Computed values

## monoclinic K2TaO4H (space group #8)
hybrid DFT (HSE06) results
calculated direct band gap: 4.53 eV
calculated band gap including spin-orbit coupling: 3.82 eV

## orthorhombic NiZr3O (space group #63)
DFT (r2SCAN) results
average volume per atom: 16.0 A^3/atom

## rhombohedral BiI3
DFT (r2SCAN) results
enthalpy of formation: -0.54 eV per atom
observed: formation enthalpy = -150.7 kJ/mol, or -0.3905 eV/atom (298 K)

## RhSeCl (space group C2/m)
r2SCAN+rVV10 results
mh* along the heaviest direction: 3.80 mₑ
splitting between the top two valence bands at the VBM: 0.47 eV
minimum energy separation to the next conduction band for states near the CBM: 0.41 eV
minimum energy spacing between the highest and second-highest valence bands near the band edge: 0.33 eV
lightest in-plane electron effective mass: 0.40 mₑ
intralayer anisotropy factor of me* (largest/smallest): 1.7

## tetragonal Sn3CoSr (space group #107)
DFT (r2SCAN) results
calculated bandgap: 0.00 eV

## tetragonal Al2RhV2 (space group #139)
DFT (r2SCAN) results
average volume per atom: 13.7 A^3/atom

## orthorhombic GaSi3P (space group #31)
DFT (r2SCAN) results
mean effective mass m* of the heavier charge carrier: 0.37 mₑ

## Ru5B7 (space group P-6m2)
DFT (PBEsol) results
resistivity of a square wire of width 8 nm at 300 K: 11.3 micro-ohm cm

## orthorhombic Pu2MnN3 (space group #71)
DFT (r2SCAN) results
net magnetic moment μ: 0.99 μB per atom

## monoclinic WZnSr2O6
DFT (r2SCAN) results
net magnetic moment μ: 0.00 μB per atom

## C15 Pt2Na (space group #227)
DFT (r2SCAN) results
calculated bandgap: 0.00 eV

## hexagonal CdPtCa (space group #189)
DFT (r2SCAN) results
electrical resistivity at 300 K: 10.9 micro-ohm cm

## triclinic SnHgP2Se6 (space group #2)
r2SCANh results
average volume per atom: 27.7 A^3/atom

## orthorhombic Nb2ZnS4 (space group #26)
hybrid DFT (HSE06) results
calculated direct band gap: 0.95 eV

## hexagonal Pt2IrW3 (space group #187)
DFT (r2SCAN) results
density ρ: 20.61 g/cc
E_coh per atom: 7.17 eV per atom
D(EF): 0.60 per eV per atom

## triclinic SnMgF4 (space group #2)
r2SCAN+rVV10 results
ΔE vs. competing phases: 20 meV per atom